## Sn2Si5C4Ge3 (R3m, rhombohedral), at 1.5 GPa
LDA results
D(E) averaged from about 0.4 eV below to about 0.4 eV above EF: 0.193 states/eV per atom

## CrTiZr2S8 (P-3m1, trigonal)
HSE06 results
D(E) averaged from about 0.4 eV below to about 0.4 eV above EF: 0.118 states/eV per atom
spin polarization ratio near the Fermi energy: 52.69 %
largest local spin magnetic moment μ_spin: 3.054 Bohr magnetons

## WZnSe4 (C2/c, monoclinic)
r²SCAN+rVV10 results
D(E) averaged from about 0.4 eV below to about 0.4 eV above EF: 0.230 states/eV per atom

## Mo6Ti7 (R-3m, rhombohedral), (0001) biaxial strain, ε = -0.75%
r2SCAN results
D(E) averaged from about 0.4 eV below to about 0.4 eV above EF: 0.985 states/eV per atom
total energy per atom referenced to zero strain: 2.239 meV per atom
avg. in-plane stress (+ = tension): -2.494 GPa

## Fe2TlTe3 (Cmcm), spins parallel
PBEsol results
D(E) averaged from about 0.4 eV below to about 0.4 eV above EF: 0.774 states/eV per atom
spin polarization ratio near the Fermi energy: -7.84 %
largest local spin magnetic moment μ_spin: 1.728 Bohr magnetons

## Al8Ga4AuPtLa2 (I4/mmm, tetragonal)
HSE06 results
D(E) averaged from about 0.4 eV below to about 0.4 eV above EF: 0.198 states/eV per atom
modulus of rigidity (Hill average): 59.96 GPa
VRH-averaged elastic modulus E: 148.6 GPa
C11: 154.9 GPa
C13: 65.06 GPa
C33: 159.5 GPa

## Nb2PtAl3 (P63/mmc), on the lattice of Nb2NiAl3
r2SCAN results
D(E) averaged from about 0.4 eV below to about 0.4 eV above EF: 0.360 states/eV per atom

## NbTiSb (Pnma, orthorhombic)
WC results
D(E) averaged from about 0.4 eV below to about 0.4 eV above EF: 0.634 states/eV per atom

## Ga6InN4As3 (R3m, rhombohedral), (0001) biaxial strain, ε = +1%
rev-vdW-DF2 results
D(E) averaged from about 0.4 eV below to about 0.4 eV above EF: 0.108 states/eV per atom

## Al6Au5Ag3 (Amm2, orthorhombic), at 5 GPa
PBEsol results
remark: doubtful
D(E) averaged from about 0.4 eV below to about 0.4 eV above EF: 0.192 states/eV per atom

## Ag3CuHf4Ge8 (I-42m, tetragonal)
r2SCAN results
D(E) averaged from about 0.4 eV below to about 0.4 eV above EF: 0.357 states/eV per atom

## Ru2CoLa6Ba3 (P-31m, trigonal)
HSE06 results
D(E) averaged from about 0.4 eV below to about 0.4 eV above EF: 0.830 states/eV per atom

## Sn4S6TeSe (Pm, monoclinic)
rev-vdW-DF2 results
D(E) averaged from about 0.4 eV below to about 0.4 eV above EF: 0.306 states/eV per atom

## U4Te3O4 (I4/mmm, tetragonal), +1.5% uniaxial strain parallel to [001]
HSE06 results
remark: doubtful
D(E) averaged from about 0.4 eV below to about 0.4 eV above EF: 0.472 states/eV per atom
spin polarization ratio near the Fermi energy: 97.04 %

## Cu2CaO3 (Pmmn, orthorhombic), (001) biaxial strain, ε = +1%
r²SCAN+D3(BJ)-ATM results
D(E) averaged from about 0.4 eV below to about 0.4 eV above EF: 0.282 states/eV per atom
total energy per atom referenced to zero strain: 1.559 meV per atom
avg. in-plane stress (+ = tension): 2.024 GPa

## Fe3Mn (P4/mmm, tetragonal)
PBEsol results
D(E) averaged from about 0.4 eV below to about 0.4 eV above EF: 1.089 states/eV per atom
spin polarization ratio near the Fermi energy: 40.60 %
largest local spin magnetic moment μ_spin: 2.314 Bohr magnetons
configurational energy (Fm-3m ordering taken as zero): -16.09 meV per atom

## VSiC2 (P3m1, trigonal), -1% uniaxial strain parallel to [11-20]
HSE06 results
D(E) averaged from about 0.4 eV below to about 0.4 eV above EF: 0.212 states/eV per atom

## Sn3Mn2La9 (P-3m1, trigonal)
SG4 results
D(E) averaged from about 0.4 eV below to about 0.4 eV above EF: 0.756 states/eV per atom

## NiCoRu6Mo4 (Cm, monoclinic), -1.5% uniaxial strain parallel to [001]
PBEsol results
D(E) averaged from about 0.4 eV below to about 0.4 eV above EF: 1.024 states/eV per atom
total energy per atom referenced to zero strain: 3.156 meV per atom
uniaxial stress (tension positive): -4.849 GPa

## Ti5ScN6 (C2/m, monoclinic), at 4 GPa
PBEsol results
D(E) averaged from about 0.4 eV below to about 0.4 eV above EF: 0.368 states/eV per atom

## CdCu2SiTe4 (Aem2, orthorhombic)
HSE06 results
D(E) averaged from about 0.4 eV below to about 0.4 eV above EF: 0.142 states/eV per atom

## In8CuAuNi2 (P422, tetragonal)
r²SCAN+SOC results
D(E) averaged from about 0.4 eV below to about 0.4 eV above EF: 0.404 states/eV per atom

## InB2P3 (P63/m, hexagonal)
r2SCAN results
D(E) averaged from about 0.4 eV below to about 0.4 eV above EF: 0.149 states/eV per atom

## hexagonal Laves phase Co3Mn2Ge (P63/mmc, hexagonal)
PBEsol results
D(E) averaged from about 0.4 eV below to about 0.4 eV above EF: 1.166 states/eV per atom
spin polarization ratio near the Fermi energy: -35.20 %
largest local spin magnetic moment μ_spin: 3.321 Bohr magnetons